DFT results

At the r2SCAN level, orthorhombic ordered MgSe0.8S0.2 (space group #71) shows a 11 component of the elastic stiffness tensor in Voigt notation of 135 GPa, a 12 component of the elastic stiffness tensor in Voigt notation of 38.3 GPa, a 13 component of the elastic stiffness tensor in Voigt notation of 32.9 GPa, a 22 component of the elastic stiffness tensor in Voigt notation of 129 GPa, a 23 component of the elastic stiffness tensor in Voigt notation of 38.5 GPa and a 33 component of the elastic stiffness tensor in Voigt notation of 134 GPa.
According to r2SCAN, orthorhombic ZrCoH3 (zirconium cobalt trihydride) (space group #63) has a 11 component of the elastic stiffness tensor in Voigt notation of 291 GPa, a 12 component of the elastic stiffness tensor in Voigt notation of 89.1 GPa, a 13 component of the elastic stiffness tensor in Voigt notation of 124 GPa, a 22 component of the elastic stiffness tensor in Voigt notation of 263 GPa, a 23 component of the elastic stiffness tensor in Voigt notation of 63.0 GPa and a 33 component of the elastic stiffness tensor in Voigt notation of 252 GPa.
At the r2SCAN level, Na2NpPuN4 (space group P2/m) shows a 11 component of the elastic stiffness tensor in Voigt notation of 102 GPa, a 12 component of the elastic stiffness tensor in Voigt notation of 46.5 GPa, a 13 component of the elastic stiffness tensor in Voigt notation of 42.7 GPa, a 22 component of the elastic stiffness tensor in Voigt notation of 267 GPa, a 23 component of the elastic stiffness tensor in Voigt notation of 91.9 GPa and a 33 component of the elastic stiffness tensor in Voigt notation of 260 GPa.
At the r2SCAN+U level, tetragonal CrBiSbO6 (space group #102) shows a 11 component of the elastic stiffness tensor in Voigt notation of 228 GPa, a 12 component of the elastic stiffness tensor in Voigt notation of 156 GPa, a 13 component of the elastic stiffness tensor in Voigt notation of 131 GPa, a 33 component of the elastic stiffness tensor in Voigt notation of 389 GPa, a 44 component of the elastic stiffness tensor in Voigt notation of 80.4 GPa and a 66 component of the elastic stiffness tensor in Voigt notation of 174 GPa.
According to r2SCAN, orthorhombic Zn2Rh3MgY3 (space group #38) has a 11 component of the elastic stiffness tensor in Voigt notation of 134 GPa, a 12 component of the elastic stiffness tensor in Voigt notation of 88.7 GPa, a 13 component of the elastic stiffness tensor in Voigt notation of 85.8 GPa, a 22 component of the elastic stiffness tensor in Voigt notation of 138 GPa, a 23 component of the elastic stiffness tensor in Voigt notation of 68.1 GPa and a 33 component of the elastic stiffness tensor in Voigt notation of 143 GPa.
At the r2SCAN level, Ca2Pd4ZnSi3 (space group P-4m2) shows a 11 component of the elastic stiffness tensor in Voigt notation of 158 GPa, a 12 component of the elastic stiffness tensor in Voigt notation of 65.7 GPa, a 13 component of the elastic stiffness tensor in Voigt notation of 105 GPa, a 33 component of the elastic stiffness tensor in Voigt notation of 143 GPa, a 44 component of the elastic stiffness tensor in Voigt notation of 36.8 GPa and a 66 component of the elastic stiffness tensor in Voigt notation of 20.0 GPa.
According to r2SCAN, cubic Zr4CuSe8 (space group #216) has a 11 component of the elastic stiffness tensor in Voigt notation of 82.9 GPa, a 12 component of the elastic stiffness tensor in Voigt notation of 43.6 GPa and a 44 component of the elastic stiffness tensor in Voigt notation of 30.7 GPa.
According to r2SCAN, CaY3Au2 (space group Pmc21) has a 44 component of the elastic stiffness tensor in Voigt notation of 14.9 GPa, a 55 component of the elastic stiffness tensor in Voigt notation of 30.1 GPa and a 66 component of the elastic stiffness tensor in Voigt notation of 28.3 GPa.
According to r2SCAN, tetragonal AlHfIr2 (space group #123) has a 11 component of the elastic stiffness tensor in Voigt notation of 431 GPa, a 12 component of the elastic stiffness tensor in Voigt notation of 98.7 GPa, a 13 component of the elastic stiffness tensor in Voigt notation of 167 GPa, a 33 component of the elastic stiffness tensor in Voigt notation of 397 GPa, a 44 component of the elastic stiffness tensor in Voigt notation of 101 GPa and a 66 component of the elastic stiffness tensor in Voigt notation of 86.9 GPa.
At the r2SCAN level, tetragonal AlAg3La (space group #107) shows a 11 component of the elastic stiffness tensor in Voigt notation of 81.9 GPa, a 12 component of the elastic stiffness tensor in Voigt notation of 65.2 GPa, a 13 component of the elastic stiffness tensor in Voigt notation of 74.3 GPa, a 33 component of the elastic stiffness tensor in Voigt notation of 95.7 GPa, a 44 component of the elastic stiffness tensor in Voigt notation of 23.8 GPa and a 66 component of the elastic stiffness tensor in Voigt notation of 12.4 GPa.
At the r2SCAN+rVV10 level, Cd4BeTe5 (space group I-4) shows a 11 component of the elastic stiffness tensor in Voigt notation of 64.0 GPa, a 12 component of the elastic stiffness tensor in Voigt notation of 33.6 GPa, a 13 component of the elastic stiffness tensor in Voigt notation of 38.7 GPa, a 33 component of the elastic stiffness tensor in Voigt notation of 61.6 GPa, a 44 component of the elastic stiffness tensor in Voigt notation of 23.5 GPa and a 66 component of the elastic stiffness tensor in Voigt notation of 19.0 GPa.
At the r2SCAN level, orthorhombic InCa4GeN2 (space group #38) shows a 44 component of the elastic stiffness tensor in Voigt notation of 28.5 GPa, a 55 component of the elastic stiffness tensor in Voigt notation of 47.7 GPa and a 66 component of the elastic stiffness tensor in Voigt notation of 36.9 GPa.